ωB97X-D3(BJ) predicts that gaseous TiH(NHMe)3⁻ (doublet, anion of: hydridotris(methylamido)titanium) has a lowest Hirshfeld spin population on one methylamido ligand of 0.02 and a highest Hirshfeld spin population on one methylamido ligand of 0.03.